DFT results

| crystal | symmetry | case | method | remark | result |
|---|---|---|---|---|---|
| Ta2N | P-31m | dilute substitutional oxygen on the nitrogen site (O_N) | r2SCAN | with a chemical potential of -3.08 eV for the replaced atom | heat of solution from its element -3.40 eV |
| MnVSbO6 | Pbcn | - | r2SCAN+U | - | formation energy -2.07 eV/atom |
| ErBi2O4Cl | P4/mmm | S on Cl's site | r2SCAN with HSE06 band edges | further charges may be stable; 4f levels left out | transition level above valence band (0/-1) 1.06 eV; transition level below conduction band (0/-1) 1.39 eV |
| wurtzite ZnO | - | substitutional erbium on the zinc site (Er_Zn) | r2SCAN with HSE06 band edges | further charges may be stable; 4f levels left out | transition level below conduction band (+1/0) 0.03 eV |
| ScGeO | P4/nmm | (001) facet, outermost layer Sc, subsurface 2 O | r2SCAN | - | work function 4.07 eV |
| Mn2Au5 | C2/m | (100) facet, outermost layer Au, subsurface Au and Mn | r2SCAN | - | outer atoms move out from slab middle (Au) -0.25 Å |
| diamond-cubic Ge | Fd-3m | oxygen-oxygen pair (O_i–O_i) | HSE06 | shallow levels aren't counted | only stable charge 0 e |
| SiO2 | - | Au migration by the interstitial mechanism, α-quartz, charge -1 | r2SCAN | this method missed its lab check | migration barrier (along [0 0 1]) 0.38 eV |
| SrAs | P-62m | S on As's site, site 4h at 1/3 2/3 0.21, in the growth that favours it most | r2SCAN+rVV10 with HSE06 band edges | further charges may be stable | formation energy with Fermi level at valence band top (charge +1) 1.28 eV; formation energy with Fermi level at valence band top (charge 0) 0.99 eV; formation energy with Fermi level at valence band top (charge -1) 1.20 eV |
| Fe3Al2Si3 | P-1 | (10-1) facet, outermost layer FeAl, subsurface Si, from the bulk band edges | HSE06 | - | electron affinity 3.24 eV |
| RhGeTe | Pbca | rhodium vacancy (V_Rh) | HSE06 | further charges may be stable | transition level above valence band (+1/0) 0.28 eV; transition level below conduction band (+1/0) 0.38 eV |
| Ba2GeO4 | P21/c | (001) facet, outermost layer Ba, subsurface O, from the bulk band edges | HSE06 | - | ionization energy 5.16 eV |
| Ag3SbSe2S2 | C2 | Er dopant on an Ag site, site 2a at 0 0 0, in the growth that favours it most | r2SCAN+rVV10 with HSE06 band edges | further charges may be stable | formation energy with Fermi level at valence band top (charge +2) 0.99 eV; formation energy with Fermi level at valence band top (charge +1) 1.69 eV; formation energy with Fermi level at valence band top (charge 0) 2.19 eV |
| U2SbN2 | I4/mmm | (103) facet, outermost layer N, subsurface U2Sb | r2SCAN | - | work function 3.89 eV |
| HoAu3Al7 | R-3c | (01-12) facet, outermost layer half a plane of Al, subsurface Al and AuAl | r2SCAN | - | work function 4.35 eV |
| ordered CuInSe1.5S0.5 | C2 | substitutional cobalt on the copper site (Co_Cu), growth conditions giving the lowest defect formation energy | r2SCAN with HSE06 band edges | further charges may be stable | formation energy with Fermi level at valence band top (charge +1) -0.43 eV |